CoNi₂Si₆ (space group P3̄m1), (101̄0)-oriented surface, 13.2 Å thick film / PBE (remark: doubtful) / density of states within about 0.2 eV of the Fermi level 0.289 states/eV per atom
RuRhCoAl₃ (space group Amm2) / PBEsol / lattice constant a 2.950 Å / lattice constant b 4.130 Å / lattice constant c 12.37 Å
ScAlO3 (space group Cm) / MACE-MPA-0 (machine-learned potential) / bulk modulus 133 GPa; vs expt.: ScAlO3 (GdFeO3-type perovskite, Pnma): bulk modulus = 218 GPa (isothermal, from high-pressure compression)
Si₃Ge (space group P4̄m2) / LDA / volume 20.1 Å³/atom